{"compound": "LaF3(0001)", "system": "ligand transfer F* + Al(CH3)3 → CH3* + AlF(CH3)2, which hands CH3 to a top La atom (originally bonded to 9 F; already with 2 CH3 in place of as many F), 1.33 nm² cell", "method": "r²SCAN+rVV10", "C-La separation at the saddle point (bond formed in the reaction) [Å]": 2.68, "Al-F separation at the saddle point (bond formed in the reaction) [Å]": 1.77, "aluminum-carbon distance in the transition-state geometry, for the bond that breaks [Å]": 2.74, "F-La interatomic distance at the saddle point, shorter of two bonds the reaction breaks [Å]": 2.52, "F-La distance at the transition state, a bond that the reaction breaks, longer of two [Å]": 2.57, "lower bound on the imaginary frequency of the transition state [cm⁻¹]": 186}
{"compound": "CH₂CHCC surface species on a Ni₂Al₃(101̄1) slab with aluminum termination", "method": "rev-vdW-DF2", "nearest surface Al distance from adsorbate C [Å]": 1.98, "length of the longest C-C bond within the adsorbed species [Å]": 1.50, "d(C–H) in the adsorbate [Å]": 1.10}
{"compound": "rhombohedral LaAlO3", "space_group": "R-3c", "system": "N on O's site next to N on O's site, charge +3, C1 symmetry, atom: one of the defect's two N, with 1 N, 1 Al and 2 La as neighbours", "method": "r2SCAN", "maximum eigenvalue of the atom's 3×3 on-site Hessian block (all other atoms frozen) [eV/Å²]": 93.8, "on-site force constant along the intermediate principal axis (all other atoms fixed) [eV/Å²]": 8.54, "smallest eigenvalue of the on-site force-constant matrix with all other atoms held fixed [eV/Å²]": 4.75}
{"compound": "4H-SiC", "system": "O–S complex (O_C–S_C), most stable geometry for each charge state", "method": "HSE06", "remark": "not checked against measurements", "formation enthalpy change ΔH_f of the defect (q = +1, E_F = E_VBM) at -1.5% hydrostatic volumetric strain [meV]": 248, "formation enthalpy change ΔH_f of the defect (q = +1, E_F = E_VBM) at +1.5% hydrostatic volumetric strain [meV]": -244, "formation energy at -2% (001) biaxial strain relative to the unstrained crystal, charge state +1, Fermi level at the valence band maximum [meV]": 658, "E_form(ε = -1%) − E_form(ε = 0), uniaxial σ ∥ [100], q = +1, E_F = E_V, lowest-energy orientation [meV]": 100, "E_form(ε = +1%) − E_form(ε = 0), uniaxial σ ∥ [100], q = +1, E_F = E_V, lowest-energy orientation [meV]": -210}
{"compound": "ZrSiO₄", "space_group": "I4₁/amd, no. 141", "system": "P–vacancy complex (P_Si–V_Zr), charge -1, atom: Zr with 7 O at 2.08 to 2.22 Å, 3.5 Å from the defect", "method": "r²SCAN ΔSCF", "remark": "such values missed their lab check, which had only other elements", "Zr 3d core-level shift (CLS) referenced to the ideal bulk crystal [eV]": -0.05, "Zr 3d initial-state CLS vs. defect-free bulk [eV]": -0.08, "core-hole screening component of the zirconium 3d XPS chemical shift vs. the defect-free crystal [eV]": 0.03}
{"compound": "gaseous GaCl2(OSiH3)", "system": "name: dichloro(siloxo)gallium", "method": "binary-encounter-Bethe (BEB) theory on Hartree-Fock orbitals with an ωB97M-V threshold", "remark": "this method missed its lab check", "peak total electron-impact ionisation cross-section [Å²]": 13.6}
{"compound": "Σ5 (001) coincidence-site-lattice twist boundary decorated with copper in body-centred cubic molybdenum", "system": "sitting substitutionally on Mo positions, solute excess counted as 1.01 solute atoms per nm²", "method": "LAK + Landauer transport", "remark": "the same calculation in r2SCAN missed its lab check on pure metals' clean boundaries; may not be converged", "Δγ_GB (specific resistance change from the clean GB) [fΩ m²]": 0.020, "area-normalized resistance [fΩ m²]": 1.20, "mean reflection coefficient for electrons [%]": 59.0, "G/A (Landauer) [×10¹⁵ S/m²]": 0.4900}
{"compound": "periclase (MgO)", "system": "Li–N complex (Li_Mg–N_O), most stable geometry for each charge state", "method": "r2SCAN", "remark": "not checked against measurements", "V_rel (q = 0) [Å^3]": 2.4}
{"compound": "Al₃InP₄", "space_group": "P4̄3m, no. 215", "system": "Si interstitial defect, chemically ordered alloy", "method": "HSE06", "remark": "a lower state may be missing; the guest may have taken a host atom's site; the host's gap may be too narrow; this method missed its lab check", "(+4/+2) CTL above the VBM [eV]": 0.63, "(+4/+2) CTL below the CBM [eV]": 1.77, "(+2/0) CTL above the VBM [eV]": 1.25, "(+2/0) CTL below the CBM [eV]": 1.16}
{"compound": "lone Pt adatom on stepped Zr(0001) at the B step (triangular microfacet)", "method": "transition-state theory on RPBE with PBEsol's prefactor", "remark": "the same calculation in r2SCAN+rVV10 missed its lab check on barriers; the program warned about an electronic state; the slab's magnetism may be an artefact; only a scale, as the barrier is under 3 kT", "rate constant k(250 °C) per path for hops along the step's lower edge [s⁻¹]": 7.4e+10, "rate constant k(400 °C) per path for hops along the step's lower edge [s⁻¹]": 1.4e+11}
{"compound": "surface step H₂* → 2 H* over Al-terminated Al₃Ta(110) carrying 17.2 Al per nm²", "system": "surface cell area 1.4 nm²", "method": "harmonic transition-state theory on rev-vdW-DF2", "remark": "this method missed its lab check on clean surfaces' barriers", "log10 of the reverse rate constant in s⁻¹ at 300 °C, per site at unit coverages": 4.8, "common logarithm of the reaction probability per molecule striking the surface from the gas at 300 °C": -10.3}
{"compound": "bimolecular gas-phase abstraction step GeH₃ + Al(CH₃)₂Cl → GeH₃Cl + Al(CH₃)₂", "method": "collision-limit rate theory on ωB97M-V//ωB97X-D3(BJ)", "remark": "no saddle was found, and the real rate may be far lower", "common logarithm of an upper bound on the second-order rate coefficient in cm³ molecule⁻¹ s⁻¹ at 100 °C in the infinite-pressure limit": -25.8, "common logarithm of an upper bound on the second-order rate coefficient in cm³ molecule⁻¹ s⁻¹ at 200 °C in the infinite-pressure limit": -22.4, "common logarithm of an upper bound on the second-order rate coefficient in cm³ molecule⁻¹ s⁻¹ at 300 °C in the infinite-pressure limit": -20.1, "common logarithm of an upper bound on the second-order rate coefficient in cm³ molecule⁻¹ s⁻¹ at 400 °C in the infinite-pressure limit": -18.5}